[r²SCAN+rVV10] Hf2Si2O5N2 with an amorphous structure, reaction Hf-O + HBr → Hf-Br + H-O of one molecule with one Hf-O bond, at one 2.02 Å bond picked for a low transition state, with the attacked Hf bonded to 3 O and 2 N, and the leaving O to 1 Si and 1 Hf at an angle of 104° to the bond, before the molecule comes (remark: a learned potential made the glass): Bader charge of the attacked Hf = 2.54 e, Bader charge of the leaving O = -1.48 e